amorphous zinc tin oxide (Sn/(Zn+Sn) = 0.47); r²SCAN (remark: a learned potential made the glass); static dielectric constant: 14.1
amorphous hafnium lutetium oxynitride (Hf0.68Lu0.32O0.736N0.736); r²SCAN (remark: a learned potential made the glass); static dielectric constant: 20.0
amorphous silicon lanthanum oxynitride (Si0.8La0.2O1.382N0.345); r²SCAN (remark: a learned potential made the glass); static dielectric constant: 9.01
a-Se0.45S0.3Ge0.16Sb0.09; r²SCAN (remark: a learned potential made the glass); static dielectric constant: 8.69
a-Sn0.5Si0.3W0.2Ox; r²SCAN (remark: a learned potential made the glass); static dielectric constant: 9.30
a-Se0.6Ga0.25Ge0.15; r²SCAN (remark: a learned potential made the glass); static dielectric constant: 11.7
amorphous Si50B44Al6 oxide; r²SCAN (remark: a learned potential made the glass); static dielectric constant: 3.72
amorphous Zr80Te20 oxide; r²SCAN (remark: a learned potential made the glass); static dielectric constant: 24.4
a-Si0.9Ba0.05Zr0.05Ox; r²SCAN (remark: a learned potential made the glass); static dielectric constant: 4.71
amorphous Sb35As15Se45S5; r²SCAN (remark: a learned potential made the glass); static dielectric constant: 25.8
amorphous boron aluminum silicon oxynitride (B0.43Al0.29Si0.28O0.82N0.547); r²SCAN (remark: a learned potential made the glass); static dielectric constant: 5.82
a-Te0.61Sb0.32Si0.07; r²SCAN (remark: a learned potential made the glass); static dielectric constant: 34.4